Calculated properties

DFT-LDA predicts that O1 S3 Zn4 in P-43m has a cell volume per atom of 17 Å3/atom.
GGA-PBE predicts that ordered Al0.5In0.5Sb in P-4m2 has a cell volume per atom of 33 Å3/atom.